monoclinic LaMnHfO5 [Pc] by r2SCAN+U -> volume per atom 13 Å3/atom
triclinic Na14(Se3)(PO4)4 [P1] by DFT-r2SCAN -> net magnetization 0.0 Bohr magnetons per atom
triclinic Sr3NiZn2Sb4 [P-1] by DFT-r2SCAN -> mass density 5.48 g/cm3, decomposition energy (negative if stable) 50 meV per atom, cohesive energy per atom 3.09 eV atom⁻¹, N(EF) 0.14 per eV per atom
tetragonal La(TeO2)(SO4) [P-421m] by r2SCAN+rVV10 -> mass density 4.76 g/cm3, decomposition energy (negative if stable) 191 meV per atom, cohesive energy per atom 4.97 eV atom⁻¹